Calculated properties

formula; symmetry; method; result
In2TiF8; C2/m; hybrid DFT (HSE06); "theoretical least direct gap 3.09 eV; theoretical band gap with spin-orbit coupling 2.96 eV"
hexagonal ammonium fluoride; -; hybrid DFT (HSE06); theoretical band gap 7.84 eV
RbHg2InF8; P-1; DFT (r2SCAN); distance to the next valence band 0.18 eV
WP4O12; No. 15; hybrid DFT (HSE06); theoretical band gap 2.07 eV